| compound | symmetry | system | functional | remark | result |
|---|---|---|---|---|---|
| C8H6Br2N2 | Pca21 | - | r2SCAN+rVV10 | doubtful: it includes the strain energy of another functional's geometry | heat of formation -0.09 eV/atom |
| Na<sub>3</sub>NiO<sub>2</sub> | P4<sub>2</sub>/mnm | ferromagnetic | mBEEF | - | largest on-site spin moment 0.857 μB |
| Cd3Be2Se4Te | R3m | +1% uniaxial strain along [0001] | hybrid DFT (HSE06) | - | theoretical VBM–CBM gap 0.81 eV |
| C<sub>16</sub>H<sub>10</sub>HgN<sub>4</sub>S<sub>4</sub> | C2 | biaxially strained by -1.6% in the (001) plane | rVV10 | - | E<sub>strain</sub> 0.415 meV/atom; average of the two in-plane principal stresses (tension taken as positive) -0.466 GPa |
| In3Al4P4As3 | R3m | at 1.5 GPa | DFT (r2SCAN) | - | average volume per atom 23.2 A^3/atom |
| Ag<sub>2</sub>ZrCl<sub>6</sub> | R-3 | - | r2SCAN+D3(BJ) | - | theoretical VBM–CBM gap 2.94 eV |
| CoPtAs | P4/nmm | - | DFT (LDA) | - | mean density of states in a window of roughly ±0.2 eV centred on E<sub>F</sub> 0.295 states/eV per atom |
| ZnSeO<sub>4</sub> | I4<sub>1</sub>/a | - | rev-vdW-DF2 | - | 50th-percentile optical transition energy 8.292 eV |